crystal & space group & system & theory & remark & anisotropic component (A∥ − A_iso)/2 of the ⁹¹Zr hyperfine tensor [MHz] \\
\hline
monoclinic ZrO2 & P21/c & Cl on O's site next to Hf on Zr's site, charge 0, spin 1/2, on the O site with 3 Zr at a mean 2.09 Å, about C1 symmetry, nucleus: Zr with 7 O at 2.06 to 2.29 Å, 5.58 Å from the atom with the most spin & PBEsol on HSE06 geometries & hardly checked against measurements for such a metal; the orbital term is left out, and may be large; the isotropic part lacks core polarization & 0.44 \\